Computed values

Q: What does r2SCAN give for C on O's site next to C on O's site in α-quartz SiO2 (P3221) (charge 0, atom: C with 1 C at 1.39 Å and 2 Si at 1.86 to 1.89 Å, part of the defect)?
A: The ground-state Bader charge of C is -1.42 e.